Compound & Symmetry & Functional & Volume [A^3/atom] \\
\hline
RhPt$_{2}$Zn$_{4}$ & I4/mmm, tetragonal & GGA-PBEsol & 15.0 \\